monoclinic Au1 Cl2 K1 (C2/m, #12); DFT (PBEsol); closest atom–atom distance: 2.251 Å